[DFT-HSE06] La2Ir4GeAs3 [P-4m2], neutral vacant La site (VLa), 30-atom supercell, referenced to the pure elements (remark: doubtful: it includes the strain energy of another functional's geometry): formation energy = 5.15 eV
[GAM] Zr2Nb2Ta4SiGe3 [I4mm]: density of states within about 0.4 eV of the Fermi level = 0.479 states/eV per atom, energy of mixing from ZrNbTa2Ge2 and ZrNbTa2Si2 in the P4mm structure = 1.088 meV/atom